Computed values

Compound, Space group, Case, Functional, Calculated E_gap (HOMO-LUMO) [eV]
ordered In0.8Al0.2Sb, "F222, no. 22", "Mg_In defect (site 2 of 2), 1-in-12 replacement", BEEF-vdW, 0.000
wurtzite InSb, P63mc, "Ir substituting for In, 5.56% Ir", HSE, 0.000
YScCS, R3m, "Pb substituting for Y, 1 in 13", TM, 0.000
ordered In0.125Ga0.875As0.375Sb0.625, "Pm, no. 6", "neutral V_Sb defect (site 2 of 5), 32-atom supercell", HSE, 0.000